| compound | symmetry | method | remark | result |
|---|---|---|---|---|
| Ca$_{2}$CoNi$_{3}$P$_{4}$ | P-4m2 | DFT-PBEsol | - | net magnetic moment 0.1 μB per atom |
| HfTiMoPd | P4mm | PET-OMat-S (machine-learned potential) | without LO-TO splitting | highest zone-center phonon frequency 262 cm⁻¹ |